## ZnSb2 [Pa-3], (001) surface, 16.4 Å film
PBE+rVV10L results
remark: doubtful: it includes the strain energy of another functional's geometry
E_surf: 0.34 J/m^2